Cu3TaTeSe3 (R3m) by r2SCAN (remark: without LO-TO splitting) => ω_max(Γ) 278 cm^-1